rSCAN predicts that Ti2HfSb (P4/mmm) (on the lattice of Ti2NbSb) has a mean density of states in a window of roughly ±0.2 eV centred on EF of 1.020 states/eV per atom and an avg. Fermi velocity vF of 2.575 10⁵ m/s.